DFT results

Compound & Space group & Functional & Remark & Result \\
\hline
monoclinic Bi3Cr4O12Y & Pm & r²SCAN+U shifted to the HSE06 gap & - & static index of refraction (electronic only) 2.41; optical permittivity ε_opt 5.78; n at 589 nm 2.49; long-wavelength refractive-index anisotropy 0.022; birefringence (λ = 589 nm) 0.022; Abbe's number 22 \\
Ho3Cu3Sb4 & I-43d & r²SCAN shifted to the HSE06 gap & 4f levels left out & static index of refraction (electronic only) 4.60; optical permittivity ε_opt 21.1; n at 589 nm 5.12; direct optical absorption onset E_onset at 1 μm⁻¹ 0.85 eV; calculated energy difference ΔE (absorption onset minus band gap) 0.22 eV; direct optical absorption onset E_onset at 10 μm⁻¹ 1.43 eV \\
monoclinic CrO8V3 & Cm & r²SCAN+U shifted to the HSE06 gap & - & static index of refraction (electronic only) 3.30; optical permittivity ε_opt 10.9; n at 589 nm 2.47; long-wavelength refractive-index anisotropy 1.030; birefringence (λ = 589 nm) 0.722; direct optical absorption onset E_onset at 1 μm⁻¹ 0.74 eV \\
trigonal BaO6RuTi & P312 & r²SCAN shifted to the HSE06 gap & - & static index of refraction (electronic only) 2.53; optical permittivity ε_opt 6.40; long-wavelength refractive-index anisotropy 0.467; birefringence (λ = 589 nm) 1.595; direct optical absorption onset E_onset at 1 μm⁻¹ 1.61 eV; calculated energy difference ΔE (absorption onset minus band gap) 0.01 eV \\
Y3Cu3Sb4 & I-43d & r²SCAN shifted to the HSE06 gap & - & static index of refraction (electronic only) 4.57; optical permittivity ε_opt 20.8; n at 589 nm 5.16; direct optical absorption onset E_onset at 1 μm⁻¹ 0.81 eV; calculated energy difference ΔE (absorption onset minus band gap) 0.18 eV; direct optical absorption onset E_onset at 10 μm⁻¹ 1.41 eV \\
Rb2TcBr5Cl & I4mm & r²SCAN+rVV10 shifted to the HSE06 gap & - & static index of refraction (electronic only) 2.03; optical permittivity ε_opt 4.12; n at 589 nm 2.17; long-wavelength refractive-index anisotropy 0.054; birefringence (λ = 589 nm) 0.081; direct optical absorption onset E_onset at 1 μm⁻¹ 2.93 eV \\
tetragonal GeN4SnZn2 & I-4 & r²SCAN shifted to the HSE06 gap & - & static index of refraction (electronic only) 2.39; optical permittivity ε_opt 5.71; n at 589 nm 2.69; long-wavelength refractive-index anisotropy 0.005; birefringence (λ = 589 nm) 0.011; direct optical absorption onset E_onset at 1 μm⁻¹ 2.04 eV \\
orthorhombic C12H12DyNaO12 & C2221 & r²SCAN+rVV10 shifted to the HSE06 gap & - & static index of refraction (electronic only) 1.68; optical permittivity ε_opt 2.82; n at 589 nm 1.72; long-wavelength refractive-index anisotropy 0.205; birefringence (λ = 589 nm) 0.243; Abbe's number 26 \\
cubic Cl6Cs2GaK & Fm-3m & r²SCAN+rVV10 shifted to the HSE06 gap & - & static index of refraction (electronic only) 1.69; optical permittivity ε_opt 2.85; n at 589 nm 1.71; Abbe's number 45; direct optical absorption onset E_onset at 1 μm⁻¹ 5.36 eV; calculated energy difference ΔE (absorption onset minus band gap) 0.41 eV \\
tetragonal Cl4I2PtRb2 & I4/mmm & r²SCAN+rVV10 shifted to the HSE06 gap & - & static index of refraction (electronic only) 2.21; optical permittivity ε_opt 4.90; n at 589 nm 2.62; long-wavelength refractive-index anisotropy 0.422; birefringence (λ = 589 nm) 0.977; direct optical absorption onset E_onset at 1 μm⁻¹ 2.02 eV \\
trigonal Ir2O6Sr & P-31m & r²SCAN shifted to the HSE06 gap & - & static index of refraction (electronic only) 3.18; optical permittivity ε_opt 10.1; n at 589 nm 2.57; long-wavelength refractive-index anisotropy 1.648; birefringence (λ = 589 nm) 1.558; direct optical absorption onset E_onset at 1 μm⁻¹ 1.37 eV \\
tetragonal F8GdNaPd2 & I422 & r²SCAN shifted to the HSE06 gap & - & static index of refraction (electronic only) 1.65; optical permittivity ε_opt 2.71; n at 589 nm 1.67; long-wavelength refractive-index anisotropy 0.068; birefringence (λ = 589 nm) 0.076; Abbe's number 39 \\